Simulation summary

revPBE gives LiTaO$_3$ (C2/m) a reciprocal of the direction-averaged inverse hole effective mass of 1.769 m0.